First-principles data

Cs₄RbAu₂H (C2/m, No. 12)
functional: DFT-r2SCAN
wavelength of the reflectance dip: 520 nm
reflectivity at the dip: 4 %